Calculated properties

rev-vdW-DF2 on r2SCAN+rVV10 geometries predicts that the reaction Si-CH3 + HF → Si-F + CH4 of one molecule with one Si-CH3 bond in non-crystalline SiCN hydrogenated to 39 at.% H (cell formula Si$_{36}$N$_{22}$C$_{28}$H$_{54}$) (at one representative 1.87 Å Si–C bond, attacked Si coordinated by 1 H and 3 C, leaving C by 3 H and 1 Si at 105°, 113° and 114° to that bond) (remark: not checked against measurements; the glass is a bond-switching model) has an energy of the molecule beside the bond before it reacts (relative to the free gas and the empty glass) of -0.55 eV.